DFT results

* (1 0 0) monoclinic Ag1 O2 Rb1 surface (#15), film 13.1 angstroms in thickness: vdW-DF-C09 electron affinity χ 3.1 eV
* (0 1 0) monoclinic Ba2 O2 S2 Si1 surface (#11), film 6.1 angstroms in thickness: r2SCAN+D4 electron affinity χ 1.6 eV
* (1 0 0) monoclinic ordered PdSe0.5S1.5 surface (#4), film 11.5 angstroms in thickness: r2SCAN+rVV10 electron affinity χ 4.7 eV
* K2CdSnS4 (C2), (100) surface, 14.2 Å film: mBEEF electron affinity χ 3.7 eV